[r²SCAN+rVV10] C15H5NO9Ru3S (P-1): formation energy = -0.44 eV/atom
[r²SCAN] Mg14ZrAl (P-6m2): formation energy = 0.02 eV/atom
[r²SCAN] RbV2SbO8 (Pnma): formation energy = -2.26 eV/atom
[r²SCAN+rVV10] RbBaPuCl6 (P-31c): formation energy = -2.56 eV/atom
[r²SCAN] Pa2GeSbH2 (P-3m1): formation energy = -0.61 eV/atom
[r²SCAN] Li2TiN2 (P-3m1): formation energy = -1.23 eV/atom
[r²SCAN] Nb2CoSi2 (Immm): formation energy = -0.69 eV/atom
[r²SCAN] CsTl2Sc3F12 (R-3m): formation energy = -3.62 eV/atom
[r²SCAN+rVV10] RbMnThS3 (Cmcm): formation energy = -1.69 eV/atom
[r²SCAN+U] Li2CeMoF8 (P-1): formation energy = -3.41 eV/atom
[r²SCAN+U] Gd5Co2O12 (P1): formation energy = -2.83 eV/atom
[r²SCAN+rVV10] Hg2I3Cl (Pmm2): formation energy = -0.43 eV/atom
[r²SCAN+U] Li4CrNbO6 (C2): formation energy = -2.59 eV/atom
[r²SCAN] Sc2AuSi (Amm2): formation energy = -0.84 eV/atom
[r²SCAN] Pt5Al2Si (Pbam): formation energy = -0.82 eV/atom
[r²SCAN] CeYBiO2 (I4mm): formation energy = -2.90 eV/atom
[r²SCAN] HfAu6Zn5 (P2/m): formation energy = -0.27 eV/atom
[r²SCAN] Mg2Pd2In (Fdd2): formation energy = -0.52 eV/atom
[r²SCAN] Y3ScMg2 (P4/mmm): formation energy = -0.05 eV/atom
[r²SCAN] Ra2AlCmO5 (P21/m): formation energy = -3.15 eV/atom
[r²SCAN] NiPd4Cu5 (P4/mmm): formation energy = -0.07 eV/atom
[r²SCAN] BaAg2Sn2 (C2/m): formation energy = -0.43 eV/atom
[r²SCAN] Rb4GeO4 (P21/c): formation energy = -1.76 eV/atom
[r²SCAN+rVV10] SnGe2Se2S (Cmc21): formation energy = -0.17 eV/atom
[r²SCAN] Ni4Zn9 (I-43m): formation energy = -0.15 eV/atom
[r²SCAN] La2PdAu (P21/m): formation energy = -0.86 eV/atom
[r²SCAN] NbNiPd (Pmmn): formation energy = -0.31 eV/atom
[r²SCAN] CaAu5In (I-4m2): formation energy = -0.47 eV/atom
[r²SCAN+U] BaCoSbO5 (C2/c): formation energy = -1.95 eV/atom
[r²SCAN] Sc2CuZn (Fm-3m): formation energy = -0.33 eV/atom
[r²SCAN+U] Cu2Fe2Ge4O13 (P21/m): formation energy = -1.63 eV/atom
[r²SCAN] LaRhAu2 (P4/mmm): formation energy = -0.59 eV/atom